Calculated properties

Mg3GeO4 (space group Cm), +1.5% isotropic strain within the (010) plane
functional: rev-vdW-DF2
energy relative to the unstrained cell: 2.165 meV/atom
mean in-plane stress, positive in tension: 2.294 GPa

NiCo2Mo2Si4 (space group P3m1), +3% isotropic strain within the (0001) plane
functional: DFT (PBEsol)
energy relative to the unstrained cell: 19.13 meV/atom
mean in-plane stress, positive in tension: 6.616 GPa